Zn<sub>3</sub>CdS<sub>3</sub>Se [R3m] was studied in Stillinger-Weber (force field), where its shear modulus (Hill average) equals 37.03 GPa, its Young's modulus (Hill average) equals 96.60 GPa, its elastic constant C11 equals 134.5 GPa, its elastic constant C12 equals 58.08 GPa, its elastic constant C13 equals 53.48 GPa and its elastic constant C33 equals 141.1 GPa.
Within DFT (PBEsol), InAlTe2 [I4/mcm] is found to have a volume of 29 Å³/atom.
Within r2SCAN meta-GGA, Zn<sub>3</sub>MgSe<sub>2</sub>Te<sub>2</sub> [Amm2] is found to have a density of 4.941 g/cm³, a mean distance to the nearest neighbour of 2.540 Å, a lattice constant a of 4.210 Å, a lattice constant b of 8.492 Å, a lattice constant c of 11.91 Å and a mean distance from the Mg site to its 4 nearest neighbours of 2.650 Å.
Within r2SCAN meta-GGA, BaHBrCl [Pm] (+0.5% biaxial strain in the (001) plane) is found to have a lowest optical phonon at the zone centre (negative if imaginary) of 46.36 cm⁻¹, a mean electronic relative permittivity of 2.979 and a long-wavelength refractive index (mean over directions) of 1.726.
Within SCAN+rVV10, InCs<sub>2</sub>P [Amm2] is found to have a volume of 41 Å³/atom.
Mg<sub>4</sub>Te<sub>2</sub>SSe [Pmm2] was studied in DFT (PBEsol), where its mean electronic relative permittivity equals 5.143 and its long-wavelength refractive index (mean over directions) equals 2.268.
Within r2SCAN+D3(BJ), Mg2GeSiN4 [I-4] is found to have a lowest optical phonon at the zone centre (negative if imaginary) of 277.6 cm⁻¹, a mean electronic relative permittivity of 4.404, a long-wavelength refractive index (mean over directions) of 2.099 and a birefringence (extraordinary less ordinary index) of 0.073.
Experiment gives unstrained MgSe (zinc blende, F-43m) a band gap of 4.05 eV (300 K). Within DD-r2SCANH, rocksalt MgSe [Fm-3m] (+2.4% uniaxial strain along [001], other dimensions held) is found to have a theoretical smallest direct gap of 3.981 eV.
KCsTeBr<sub>4</sub>I<sub>2</sub> [I-4m2] was studied in DFT (PBEsol), where its mean electronic relative permittivity equals 4.829 and its long-wavelength refractive index (mean over directions) equals 2.197.
Experimentally, ZrSe2 (1T, P-3m1) has a band gap of 1.1 eV. ZrSe<sub>2</sub> [R-3m] was studied in PBE0, where its theoretical band gap equals 1.6 eV.
As measured, Mg2SiO4 (forsterite) has a refractive index of 1.67 (at 589 nm, single value for birefringent crystal). As measured, Mg2SiO4 (forsterite, Pnma) has a size of the birefringence of 0.035 (at 589 nm). Mg<sub>2</sub>SiO<sub>4</sub> [Fd-3m] was studied in DFT (PBEsol), where its lowest optical phonon at the zone centre (negative if imaginary) equals 201.7 cm⁻¹, its mean electronic relative permittivity equals 3.059, its long-wavelength refractive index (mean over directions) equals 1.749 and its birefringence (extraordinary less ordinary index) equals 0.000.
Within N12, ZnAg<sub>2</sub>La [R-3m] (on the lattice of SrAg2Zn) is found to have a density of states within about 0.2 eV of the Fermi level of 0.873 states/eV per atom and a mean Fermi velocity of 3.824 10⁵ m/s.
NiTi<sub>2</sub>B<sub>2</sub> [Cmmm] was studied in DFT (PBEsol), where its lowest optical phonon at the zone centre (negative if imaginary) equals 213.3 cm⁻¹.
GaInHf<sub>4</sub>O<sub>2</sub> [P-6m2] was studied in DFT (PBEsol), where its density of states within about 0.2 eV of the Fermi level equals 0.659 states/eV per atom, its shear modulus (Hill average) equals 71.58 GPa, its Young's modulus (Hill average) equals 186.2 GPa, its elastic constant C11 equals 252.2 GPa, its elastic constant C12 equals 82.71 GPa and its elastic constant C13 equals 128.1 GPa.
Within r2SCAN+SOC, Mo<sub>5</sub>Ti<sub>3</sub> [Cmmm] is found to have a volume of 16 Å³/atom.
Within DFT (PBEsol), Ru<sub>5</sub>NiCo<sub>2</sub> [I4/mmm] is found to have a volume of 12 Å³/atom.